We ran LAK on r2SCAN geometries on an O atom (bonded to 1 In and 3 Ga at 1.92 to 2.54 Å) in amorphous InGaZnO4 (cooled at 270 K/ps) (defect-free, quenched sample 4) (remark: such values missed their lab check; a learned potential made the glass) and found that its ¹⁷O QCC (C_Q) is 2.19 MHz.